| formula | symmetry | case | functional | remark | result |
|---|---|---|---|---|---|
| Cd2Hg2Zn4Se5S3 | Pm | - | hybrid DFT (HSE06) | doubtful: it includes the strain energy of another functional's geometry | CdHgZn2S4–CdHgZn2Se4 mixing energy (R3m endmembers as reference) 8.364 meV/atom |
| Ti3Si | Pm-3n | Nb substituting for Ti, 1 in 24 | PET-OMAD-S (machine-learned potential) | - | energy of substitution 0.09 eV |
| Cu4Ag5(010) surface | Fmm2 | 17.6 Å film | hybrid DFT (HSE06) | - | E_vac − EF 4.14 eV |
| PdBaS2 | Cmcm | oxygen-on-sulfur substitution, 1 in 16 | hybrid DFT (HSE06) | - | calculated largest energy gap near the Fermi level 1.464 eV; calculated energy separation between the highest filled and lowest empty states 1.464 eV |
| Pt2SrAs2 | P21/c | - | DFT (r2SCAN) | - | ΔHf -0.86 eV/atom |
| Mg2Au2Ag | P4/mbm | (101) surface, 11.9 Å film | hybrid DFT (HSE06) | - | calculated energy band gap 0.00 eV |
| RhSrNaF6 | P312 | neutral copper interstitial defect, 27-atom cell, from the pure elements | hybrid DFT (HSE06) | - | formation energy 2.16 eV |
| B20 GaPd(001) surface | - | 9.8 Å film | hybrid DFT (HSE06) | doubtful | E_vac − EF 4.39 eV |
| Cu2Te | C2/m | - | r²SCAN+SOC | - | N(E) within ~0.4 eV of EF 0.224 states/eV per atom |
| BiRu2O6 | P-31m | neutral bismuth self-interstitial, 27-atom cell | DFT (r2SCAN) | - | N(E) within ~0.4 eV of EF 0.602 states/eV per atom |
| calcium metaplumbate(001) surface | Pnma | 5.7 Å film | r²SCAN+rVV10 | - | E_surf 1.21 J m⁻² |
| Ni5Pd2Co7 | P3m1 | - | SOGGA | - | N(E) within ~0.4 eV of EF 1.249 states/eV per atom; spin polarisation of the electronic states near the Fermi level -63.55 %; maximum local spin moment 1.764 μB |
| SnNiCuAg(10-10) surface | R-3m | 6.3 Å film | DFT (r2SCAN) | - | average nearest-neighbor distance 2.554 Å; extent of the slab's atomic coordinates along the surface normal 5.683 Å; shortest interatomic distance 2.391 Å |
| Rh2IrTa3 | P4/mmm | - | DFT (PBEsol) | - | atomic volume 15.5 Å^3/atom |
| Pb25Na2Se27 | Immm | close pair | GFN1-xTB (tight binding) | - | pair interaction energy (negative = attractive) 1.227 eV |
| CaSrTe4 | P4/nbm | neutral calcium-site vacancy, 24-atom cell, from the pure elements | DFT (PBEsol) | - | formation energy 3.87 eV |
| strontium dioxide | Cmcm | lanthanum-on-strontium substitution, 1 in 12 | hybrid DFT (HSE06) | doubtful: it includes the strain energy of another functional's geometry | energy of substitution -1.82 eV |
| YCoSn | Pnma | (100) surface, 3.6 Å film | hybrid DFT (HSE06) | - | calculated energy band gap 0.42 eV |
| Ru2Sr3LiO9 | P-3 | calcium-on-strontium substitution (site 1 of 2), 1 in 9 | optB88-vdW | - | N(E) within ~0.4 eV of EF 0.586 states/eV per atom |
| Ti2ZrHf6 | P6/mmm | - | MACE-MPA-0 (machine-learned potential) | - | incompressibility 125 GPa |
| NiRhScSi3 | C2/m | - | r²SCAN+rVV10 | - | N(E) within ~0.4 eV of EF 0.349 states/eV per atom |
| Ba2NiZn | R3m | - | DFT (PBEsol) | - | incompressibility 18 GPa |
| YPt6Ga | P4/mmm | neutral Pt vacancy (next to 8 Pt and 4 Y), 32-atom cell, from the pure elements | hybrid DFT (HSE06) | doubtful: it includes the strain energy of another functional's geometry | formation energy 1.84 eV |
| Y3CTe | Cmcm | - | v2-sregTM | - | N(E) within ~0.4 eV of EF 0.751 states/eV per atom |
| FrGaS2 | C2/c | - | hybrid DFT (HSE06) | - | calculated smallest valence-to-conduction band gap at the same k-point 4.023 eV |
| TiLaPO | P4/nmm | sulfur-on-phosphorus substitution, 1 in 8 | r²SCAN+SOC | - | N(E) within ~0.4 eV of EF 0.462 states/eV per atom |
| Ga4PdCu3Y3 | Imm2 | - | DFT (r2SCAN) | - | N(E) within ~0.4 eV of EF 0.532 states/eV per atom; Y3Pd4Ga4–Y3Cu4Ga4 mixing energy (Immm endmembers as reference) -1.890 meV/atom |
| trimagnesium dinitride(11-20) surface | R-3c | 8.1 Å film | r²SCAN+D3(BJ) | - | electron affinity (EA) 2.16 eV |
| SnMgSr(001) surface | Pnma | 8.7 Å film | TM | - | E_vac − E_VBM 2.49 eV |
| Ba2ZnPAs | P21/m | - | r²SCANh | - | calculated energy band gap 1.12 eV |
| NiMn2Cr(110) surface | P4/mmm | 8.2 Å film | DFT (PBEsol) | doubtful | N(E) within ~0.2 eV of EF 0.731 states/eV per atom; spin polarisation of the electronic states near the Fermi level -28.66 %; maximum local spin moment 3.108 μB |
| NiMo2Ti3 | P4/mmm | - | DFT (PBEsol) | - | elastic modulus C33 282.3 GPa; elastic modulus C44 26.74 GPa; Voigt-Reuss-Hill Poisson ratio ν_VRH 0.403 |